Calculated properties

formula & symmetry & system & method & remark & result \\
\hline
(10-14) Mg3Fe8Cd surface & R3m, rhombohedral & - & DFT (r2SCAN) & - & γ_surf 1.6 J m-2 \\
Hf2TaMn3 & P6_3/mmc, hexagonal & - & DFT (PBEsol) & - & volume per atom 15 Å³/atom \\
La4IrSe3 & R-3m, rhombohedral & - & r²SCAN+rVV10 & - & volume per atom 28 Å³/atom \\
BaErCd4 & P6/mmm, hexagonal & - & isotropic Eliashberg theory in r²SCAN & - & Tc obtained from the isotropic Eliashberg equations with the r²SCAN functional 0.8 K \\
Ca2CdSe3 & Cc, monoclinic & bands: hse06, direction: fastest, kelvin: 300, field: 100, length: 50, alpha: 1.8 & ensemble Monte Carlo (on r²SCAN's valleys corrected by HSE06, with an input set by hand) & with an input chosen by hand & peak electron drift velocity 1.05 10⁷ cm/s; electric field to reach 90% of the maximum electron drift velocity 93 kV/cm; field Ep at the maximum of the electron velocity-field characteristic 130 kV/cm; electron drift velocity reduction from E_peak to 2E_peak 27 %; electron drift velocity at 100 kV/cm 0.98 10⁷ cm/s; average energy per electron in an electric field of 100 kV/cm 0.126 eV \\
Th2Hg3Sn3 & Pmmm & - & DFT (r2SCAN) & - & incompressibility 76 GPa \\
ZnAlPS & R3m, rhombohedral & - & HSEsol & - & formation energy -0.8 eV atom⁻¹ \\
Fe7Ti3O15 & Cc, monoclinic & - & r²SCAN+U & - & volume per atom 10 Å³/atom \\
(021) ScNiCu surface & Cmcm, orthorhombic & spin-restricted & DFT (r2SCAN) & - & work function 3.4 eV \\
CdZn4O5 & Cmc2_1, orthorhombic & - & DFT (r2SCAN) & - & incompressibility 140 GPa \\
Bi24O33(PO4)2 & P222, orthorhombic & - & DFT (r2SCAN) & - & shear modulus 29 GPa; modulus of elasticity in tension 74 GPa \\
GdPb & P4/mmm & (110) surface & DFT (r2SCAN) & - & γ_surf 0.7 J m-2 \\
Tl2In & Cmmm, orthorhombic & - & DFT (r2SCAN) & - & shear modulus 6 GPa; modulus of elasticity in tension 18 GPa \\
Ti3ON3 & I-43m, cubic & - & DFT (r2SCAN) & - & resistivity scaling figure of merit ρ0 × λ 35.7 10⁻¹⁶ Ω m²; ρλ figure of merit along the optimum axis 35.7 10⁻¹⁶ Ω m²; resistivity–mean free path product along the least favorable axis 35.7 10⁻¹⁶ Ω m²; charge-current spin polarization Pj (majority spin positive) 0.00 % \\
Sc2TeSe2 & Immm, orthorhombic & - & DFT (r2SCAN) & - & lattice thermal conductivity along the most conductive direction at 300 K (BTE, r2SCAN) 7.41 W/m·K \\
Dy2Pt2O7 & Fd-3m & - & HSE06, on the structure from PBE0 & - & optical dielectric constant ε∞ calculated with HSE06 5.68 \\
(105) La3Rh4P4 surface & Immm, orthorhombic & - & DFT (r2SCAN) & - & work function 3.6 eV \\
(001) rubidium bisulfide surface & P2_1/m, monoclinic & - & DFT (r2SCAN) & - & γ_surf 0.1 J m-2 \\
Na3Ga3Te2O12 garnet & - & - & r²SCANh & - & formation energy -1.8 eV atom⁻¹ \\
Cd4ZnTe5 & R3m, rhombohedral & - & r²SCAN+rVV10, harmonic & - & lowest r2SCAN vibrational frequency among modes that double the unit cell (negative for an imaginary mode) 12 cm⁻¹; max. phonon frequency at q = 0 (r2SCAN, without NAC) 185 cm⁻¹; lowest zone-centre optical mode frequency calculated with r2SCAN (negative if imaginary) 21 cm⁻¹; mean vibrational frequency from the r²SCAN functional 105 cm⁻¹; E_ZPE (r2SCAN) 19.5 meV/atom; high-to-low edge ratio of the lowest-lying vibrational band gap at the r2SCAN level (1 if no gap opens) 1 \\
KNa2BN2 & I4/mmm & - & DFT (r2SCAN) & - & volume per atom 15 Å³/atom \\
Nb3Cr3N & Fd-3m, cubic & - & DFT (PBEsol) & - & net magnetic moment μ 0.0 Bohr magnetons per atom \\
LiNiBe4 & F-43m & - & DFT (r2SCAN) & - & formation energy -0.1 eV atom⁻¹ \\
ScHfNb2C4 & R3m, rhombohedral & - & DFT (r2SCAN) & - & formation energy -0.8 eV atom⁻¹ \\
HfZr3N4 & R-3m, rhombohedral & - & linear response in r²SCAN & - & e-ph coupling parameter λ from the r²SCAN meta-GGA 0.84 \\
PrZn5 & P6/mmm, hexagonal & - & Meep, on r²SCAN & - & ER of the wire-grid polarizer (WGP) at 365 nm 34.1 dB; 365 nm transmittance as a wire-grid polarizer 70 % \\
(131) Nb5Ir surface & Cmmm, orthorhombic & - & DFT (r2SCAN) & - & work function 4.4 eV \\
BiSb3O9 & P21/m & - & hybrid DFT (HSE06) & - & net magnetic moment μ 0.0 Bohr magnetons per atom \\
SrP2 & P21/c & - & AMSET without the carriers' screening of phonons (r²SCAN's bands fitted to HSE06's, with spin-orbit coupling) & - & electron mobility at 600 K (AMSET) 17 cm²/Vs; maximum n-type power factor at 600 K (AMSET) 4.4 μW/(cm K²); AMSET thermopower at n = 10¹⁹ cm⁻³ and T = 600 K -322 μV/K; zT_max (n-type, 600 K, assumed κ_lat) 0.22; AMSET electron mobility along the second-best axis at 600 K 11 cm²/Vs; polar optical phonon scattering rate of electrons in the pure crystal at 600 K 171.3 per ps \\
MgMo2O4 & Fd-3m & - & r²SCAN+U, with HSE06's ε∞ & - & highest zone-centre vibrational frequency including the LO shift 653 cm⁻¹ \\
Mn3Fe & P4/mmm, tetragonal & - & DFT (r2SCAN) & - & volume per atom 13 Å³/atom \\
(112) La5SbTe4 surface & I4/mmm, tetragonal & - & r²SCAN+rVV10 & - & γ_surf 0.7 J m-2 \\